DFT results

Compound & Case & Functional & Remark & ¹⁷O C_Q [MHz] & Asymmetry parameter of the nuclear quadrupole interaction \\
\hline
amorphous indium gallium zinc oxide with an atomic ratio of In:Ga:Zn = 1:3:2 & O atom (bonded to 2 Ga and 1 Zn; 2.84 Å from the defect) at an O vacancy holding one H (charge -1; as H on metal; the missing O was bonded to 3 Ga; nearest metals Ga at 1.6 Å, Ga at 1.8 Å, Ga at 2.1 Å, Ga at 3.4 Å and Ga at 3.6 Å) & r2SCAN & such values missed their lab check; a learned potential made the glass; metals trap two of the electrons, and in HSE06 such forms are almost never as stable as charge +1 & 4.94 & 0.26 \\
amorphous indium gallium zinc oxide with an atomic ratio of In:Ga:Zn = 10:1:1 & O atom (of a hydroxyl; neighbours In at 2.15 Å (which has 6 O), In at 2.27 Å (5 O), In at 2.48 Å (6 O); H at 0.969 Å; 0.97 Å from the defect) at interstitial H (charge -1; as a hydroxyl; nearest metals In at 2.6 Å, Ga at 2.7 Å, In at 2.7 Å, In at 2.7 Å and In at 2.8 Å) & LAK on r2SCAN geometries & such values missed their lab check; a learned potential made the glass; it may ionize in a larger cell; metals trap two of the electrons, and in HSE06 such forms are almost never as stable as charge +1 & -6.32 & 0.51 \\
amorphous InGaZnO4 of low density (5.53 g/cm³) & O atom (bonded to 2 Ga and 1 Zn; to 3 Ga and 1 Zn without the defect; 2.10 Å from the defect) at an O vacancy (charge 0; the missing O was bonded to 1 In, 1 Ga and 2 Zn; nearest metals In at 1.9 Å, Zn at 2.0 Å, Zn at 2.2 Å, Ga at 2.3 Å and Zn at 3.6 Å) & r2SCAN & such values missed their lab check; a learned potential made the glass & 3.89 & 0.44 \\
amorphous indium gallium zinc oxide with an atomic ratio of In:Ga:Zn = 4:1:1 & O atom (bonded to 2 In and 1 Ga; 3.19 Å from the defect) at an O vacancy holding two H (charge +2; as one H on metal and a hydroxyl; the missing O was bonded to 2 In, 1 Ga and 1 Zn; nearest metals In at 1.6 Å, Ga at 2.4 Å, In at 2.5 Å, Zn at 2.8 Å and In at 3.7 Å) & r2SCAN & such values missed their lab check; a learned potential made the glass & 5.03 & 0.58 \\